First-principles data

IPb2Sb in R-3m, No. 166 was studied in r²SCAN+rVV10, where its density equals 7.74 g/cm³, its energy above competing phases equals -24 meV/atom and its cohesive energy equals 2.94 eV/atom.
Within DFT-PBEsol, AuCu3-type In3Y in Pm-3m, No. 221 is found to have a density of 7.56 g/cm³, an energy above competing phases of -92 meV/atom and a states at Fermi level of 0.50 per eV per atom.
Within DFT-PBEsol, Sc10In3Te3 in P-62m is found to have a density of 5.46 g/cm³, an energy above competing phases of 9 meV/atom and a states at Fermi level of 0.75 per eV per atom.
Within the study of a defect in DD-RSH-CAM (with r²SCAN's lattice and size correction), substitutional Cd on the Al site in Ag2Al2S3Se in C2, No. 5 is found to have a defect's donor level by DD-RSH-CAM, below the conduction-band bottom of 2.84 eV, a defect's acceptor level by DD-RSH-CAM, above the valence-band top of 0.77 eV and a defect's deepest level by DD-RSH-CAM, from the nearer band edge of 0.77 eV.
The F interstitial in zeta-N3Ti4 was studied in DFT-r2SCAN (remark: with one N atom pushed out of its site), where its volume that one added F atom takes up equals 4.8 Å³.
The (10-1) facet of C5Hf5Zr in Cm, No. 8 was studied in DFT-r2SCAN, where its surface energy equals 1.98 J/m2.
MnAl2 in I4/mmm was studied in r²SCAN, harmonic, where its lowest optical phonon at Γ (negative if imaginary) by r2SCAN equals 266 cm⁻¹, its highest phonon at Γ without the LO shift by r2SCAN equals 360 cm⁻¹, its lowest phonon among the waves that double the cell (negative if imaginary) by r2SCAN equals -57 cm⁻¹, its most imaginary phonon (negative, or 0 if there is none) by r2SCAN equals -57 cm⁻¹ and its top of the phonon spectrum by r2SCAN equals 383 cm⁻¹.
Within DFT-HSE06, perovskite SrTaO2N in I4/mcm is found to have a volume of 12.9 Å³/atom.